First-principles data

- RbOH·4H2O [Cmm2]: r²SCAN+rVV10 magnetization M 0.0 μB per atom
- Fe5Ti3O12 [P1]: r²SCAN+U magnetization M 0.0 μB per atom